DFT results

formula, symmetry, functional, calculated band gap [eV]
monoclinic C₂H₄As₄, No. 9, HSE06+D3(BJ), 2.12